Calculated properties

crystal  theory  remark  log10 of the forward rate constant in s⁻¹ (200 °C)  log10 of the forward rate constant in s⁻¹ (300 °C)  log10 of the forward rate constant in s⁻¹ (400 °C)  log10 of the backward rate constant in s⁻¹ (300 °C, per site at unit coverages)
reaction Ti(C2H5)CpCl2* → Ti(C2H4)CpCl2* + H* on Al-terminated γ-TiAl(110)  harmonic transition-state theory on RPBE//rev-vdW-DF2  may include the slab's own magnetism; the barrier may be too low, as DFT didn't follow the whole path; the barrier may be far too high, as the path may not begin at the reactant's lowest pose  3.3  4.9  6.0  6.8